crystal & symmetry & method & computed energy band gap [eV] & measured \\
\hline
cubic Ga & I4̄3d & WC & 0.00 & Ga (phase not stated): band gap = 0 eV (a metal, no gap) \\